Computed values

| compound | symmetry | system | theory | remark | result |
|---|---|---|---|---|---|
| monoclinic O<sub>2</sub>Zr | - | selenium on the oxygen site, oxygen site having 3 zirconium neighbours, mean distance 2.09 Å, excess of spin-up over spin-down worth 1 μB at charge +1 and 0 μB at charge 0 | hybrid DFT (HSE06) | it has rearranged away from the named sites; one charge is never the lowest (negative U); such values missed their lab check | photoluminescence linewidth at 0 K for recombination of a conduction-band electron with the defect in charge state +1 0.55 eV |
| gas-phase dissociative ionization e⁻ + La(OH)(OEt)2 → La(OH)(OEt) + OEt⁺ (rearranged) + 2 e⁻ | - | - | B2GP-PLYP-D3(BJ)//ωB97X-D3(BJ) | not checked against measurements | thermodynamic energy threshold E<sub>thr</sub> at 0 K 10.90 eV |
| uncovered Cu<sub>2</sub>O (111) crystal face | - | etch step CH2F2(g) → CH2F (on 1 Cu) + F (on 1 Cu), with the surface's Cu-Cu and Cu-Cu formed (CH2F2 breaking its C-F bond), supercell cross-section 1.24 nm² | RPBE//r²SCAN+rVV10 | not checked against measurements; a higher saddle may lie on the way; the saddle covers only a later part of the step; the saddle covers only part of the step; the surface is metastable, as it has a lower form | back-reaction barrier 0.69 eV |
| polar orthorhombic (Pca21) HfO2 with La on 12.5% of the cation sites and compensating vacancies on 3.12% of the O sites, with the dopants filling adjacent cation planes in turn, normal to the polar phase's c axis | - | stress-free, Hf28La4O62 cell, lowest unconstrained path found for polarization reversal in 32 formula units | DFT (LDA) | not checked against measurements; the polar phase is strongly distorted | ΔE<sub>sw</sub> (switching barrier) 100.8 meV per formula unit |
| free-standing TiO<sub>2</sub> in the rutile structure (P42/mnm, (110) slab, thickness = 6 cation layers) | - | 2×1 cell, bare, doped with 1 N for O and 1 F for O per 38 Å² cell, dopants in the second cation layer | r²SCAN+rVV10 | not checked against measurements | minimum N–F distance 2.54 Å; average change in host bond vectors far from the dopant sites 0.00 Å |
| sphalerite-structure GaN:(Mg,Ge) with 4.17 at.% Mg and 4.17 at.% Ge relative to all cations | - | zero external stress, random alloy modelled by one Ga<sub>44</sub>Mg<sub>2</sub>Ge<sub>2</sub>N<sub>48</sub> SQS | DFT (r2SCAN) | the same calculation in HSE06 missed its lab check | calculated bandgap (counting any defect levels) 1.85 eV |
| amorphous In-Ga-Zn oxide (In:Ga:Zn = 1:4:1) | - | Ga atom (neighbours O at 1.90, 1.90, 1.90 and 2.14 Å; H at 1.68 Å; nearest metal Zn at 2.85 Å; 1.68 Å from the defect) at interstitial H (charge -1; as H on metal; nearest metals Ga at 1.7 Å, Zn at 1.9 Å, Zn at 2.6 Å, Ga at 3.1 Å and Ga at 3.3 Å) | DFT (r2SCAN) | not checked against measurements; a learned potential made the glass; usually not the lowest form at this charge; without the cell's charged background, about 0.2 eV higher per unit of positive charge; with the core hole its sign may differ | initial-state Ga 1s binding energy relative to the average for gallium in the defect-free film 0.17 eV; initial-state Ga 1s core-level binding energy shift relative to the same atom in the defect-free structure -0.18 eV |
| reaction Ru(CH3)Cp(CO)2* → Ru(cyclo[CCHCHCHCH])(CH3)(CO)2* + H* on Ru(0001) precovered with 7.5 NH per nm² | - | cell cross-section 1.59 nm^2 | harmonic transition-state theory on RPBE//rev-vdW-DF2 | the layer has a lower arrangement that the search missed; may be too fast, as any rise to the separated fragments isn't counted; the reactant is unbound in this method, so this means little | log10(k<sub>f</sub>/s⁻¹) at 200 °C 6.9; log10(k<sub>f</sub>/s⁻¹) at 300 °C 7.9; log10(k<sub>f</sub>/s⁻¹) at 400 °C 8.5 |
| near-interface N_O in an a-HfO<sub>2</sub>/a-SiO<sub>2</sub> stack | - | site with 1 Hf and 1 Si neighbors in amorphous HfO<sub>2</sub>, 0.7 Å away from interface 1 | hybrid DFT (HSE06) | one site in one model; this method missed its lab check | +1/-1 trap level above the valence band edge of amorphous HfO<sub>2</sub> 1.63 eV; depth of the (+1/-1) defect level below the conduction band edge of amorphous HfO<sub>2</sub> 3.92 eV; +1/-1 trap level above the valence band edge of amorphous SiO<sub>2</sub> 2.46 eV; depth of the (+1/-1) defect level below the conduction band edge of amorphous SiO<sub>2</sub> 5.02 eV |
| SiO<sub>2</sub>(101) (α-cristobalite) with a surface hydroxyl density of 4.9 nm⁻² in the form of single silanols | - | etch step (*CH2)2(*O)SiF + HF(g) + NH3(g) → (*CH2)(*O)SiF2 + *CH3 + NH3(g) (HF breaking the Si-C back bond, with NH3 as the proton's relay; CH2 in place of two of the site's O neighbours), 1.63 nm^2 surface supercell | ωB97M-V//r²SCAN+rVV10 with a CCSD(T) cluster correction | not checked against measurements; a proton is already shared or passed in the adsorbed state | total binding energy of the two co-adsorbed molecules before reaction (negative if bound) -1.30 eV |
| amorphous Y2O3 | - | reaction Y-O + H2 → Y-H + H-O of one molecule with one Y-O bond, at one 2.29 Å bond picked for a low transition state, with the attacked Y bonded to 6 O, and the leaving O to 3 Y at angles of 104° and 151° to the bond | r²SCAN on r²SCAN+rVV10 geometries | not checked against measurements; a learned potential made the glass; the search is unsure in glasses with a metal | relative energy ΔE of the reactant complex (free gas + empty glass = 0) 0.34 eV |
| uncovered Al(111) surface | - | reaction NH3 → NH2* + H* (dissociative adsorption), periodic surface cell, 1.10 nm² | r²SCAN+rVV10 | not checked against measurements | adsorption energy before reaction (negative if bound) -0.77 eV; energy change on going from the separated reactants to the product -0.03 eV; reaction energy at the most stable site found, from separated reactants to product -0.47 eV |
| monoclinic HfO<sub>2</sub> | - | aluminum on the hafnium site adjacent to niobium on the hafnium site, charge -1, spin 1/2, about C1 symmetry, nucleus: Hf with 7 O at 2.04 to 2.26 Å, 3.47 Å from the atom with the most spin | hybrid DFT (HSE06) | - | net unpaired spin inside the atomic Voronoi polyhedron 0.004 electrons; d-orbital spin population in the atom's PAW sphere 0.003 electrons |
| Sn-substituted cubic BN (F-43m) ([Sn] = 1.3×10²¹ cm⁻³, 1.56% of B sites) | - | periodically repeated neutral dopants, lattice constants fixed at the undoped r2SCAN values, no SOC | DFT (r2SCAN) | the same calculation in HSE06 missed its lab check | m*<sub>e</sub>,opt of the undoped host in the RBA at matched carrier density 0.417 m₀; unscreened Drude plasma frequency of the pure host with equivalent rigid-band electron doping 2.10 eV |
| interstitially incorporated C close to where the Al<sub>2</sub>O<sub>3</sub> film meets the 4H-SiC(0001) substrate | - | interface 2 between 4H-SiC (C face, (000-1)) and amorphous Al<sub>2</sub>O<sub>3</sub>, 4.4 Å into the Al<sub>2</sub>O<sub>3</sub>, bonded to 1 Al + 2 O at charge +2, to 3 Al + 1 O at charge -2 | hybrid DFT (HSE06) | one site in one model; includes a wider rearrangement of the stack; this method missed its lab check; includes rebonding | E<sub>vert</sub>(0 → -1) − E<sub>V</sub> in 4H-SiC 3.24 eV; E<sub>rel</sub> (q: 0 → -1, after the vertical transition) 1.39 eV; E<sub>vert</sub>(-1 → 0) − E<sub>V</sub> in 4H-SiC 0.35 eV; E<sub>rel</sub> (q: -1 → 0, after the vertical transition) 1.50 eV; ΔQ = (Σ m<sub>i</sub> ΔR_i²)^½ between charge states 0 and -1 3.2 amu^½ Å |
| NNb<sub>2</sub> | P-31m, #162 | sodium at an interstitial site | DFT (r2SCAN) | - | Na Bader charge 0.66 e; Na magnetic moment 0 μB; V<sub>rel</sub> 11.8 Å3; nearest Na–Nb separation 2.31 Å; nearest Na–N separation 2.46 Å |